formula	symmetry	method	formation energy per atom [eV/atom]
Nb2Ta2Hf4Si3Ge	C2	HSE06	-0.75
Sr2SH2	P-3m1	HSE06	-1.26